Task: estimate the LAK on r2SCAN geometries result for an O atom (bonded to 1 In, 1 Ga and 2 Zn; 2.49 Å from the defect) at interstitial H (charge -1; as H on metal; nearest metals Zn at 1.7 Å, In at 2.0 Å, Ga at 2.4 Å, Zn at 3.0 Å and Ga at 3.1 Å) in amorphous InGaZnO4 cooled from the melt at 3 K/ps (remark: such values missed their lab check; a learned potential made the glass; usually not the lowest form at this charge).
Answer: quadrupole coupling C_Q of ¹⁷O 2.30 MHz